Computed values

| Crystal | Symmetry | System | Functional | Remark | Result |
|---|---|---|---|---|---|
| Sc2IrAl | Fm-3m | Ta substituting for Sc, 1 in 16 | r2SCAN | - | density of states within about 0.4 eV of the Fermi level 0.404 states/eV per atom |
| tetragonal Pd3Ni | I4/mmm, tetragonal | (100) slab, slab thickness = 5.7 Å | HSE06 | - | calculated band gap 0.00 eV |
| tetragonal Nb2CrRuN2 | P4mm, tetragonal | (110) slab, slab thickness = 8.5 Å | r2SCAN | - | mean distance to the nearest neighbour 2.062 Å; distance between the film's outermost nuclei 6.816 Å; shortest distance between two atoms 1.923 Å |
| hexagonal cesium hydride | P-6m2, hexagonal | neutral Cs vacancy, 36-site supercell | r2SCAN | - | mean outward shift of the defect site's first shell of neighbours 0.238 Å; largest shift of a host atom 0.409 Å |
| ScSeCl | - | neutral Cl-on-Se antisite in a sheet, 36-atom cell | r²SCAN+D3(BJ)-ATM | - | work function 4.57 eV |
| monoclinic GaAlNSb | Cc, monoclinic | (010) slab, slab thickness = 7.5 Å | HSE06 | - | surface energy 0.62 J/m2 |
| orthorhombic MgZnO2 | Pmma, orthorhombic | (100) slab, slab thickness = 14.8 Å | MACE-MPA-0 (machine-learned potential) | - | surface energy 0.70 J/m2 |
| triclinic HfZrMo2O10 | P-1, triclinic | - | r2SCAN | doubtful: the cell and its end members may not have kept one structure | energy of mixing from ZrMoO5 and HfMoO5 in the C2/c structure -0.422 meV/atom |
| monoclinic CoCu2Al | C2/m, monoclinic | (010) slab, slab thickness = 5.4 Å | HSE06 | - | calculated band gap 0.00 eV |
| BaCaGa2Si2 | P63/mmc | neutral Ca vacancy, 36-atom cell | r²SCAN+SOC | - | density of states within about 0.4 eV of the Fermi level 0.321 states/eV per atom |
| rhombohedral In3AlAs2Sb2 | R3m, rhombohedral | Ge substitutional on In (next to 1 As and 3 Sb), sublattice concentration 1/12 | PET-MAD-S 1.6+D3(BJ) (machine-learned potential) | - | substitution energy 0.64 eV |
| cubic WCr3 | Fm-3m, cubic | neutral antisite W on the Cr sublattice (next to 8 Cr), 32-site supercell | r2SCAN | doubtful | mean outward shift of the defect site's first shell of neighbours 0.013 Å; largest shift of a host atom 0.021 Å |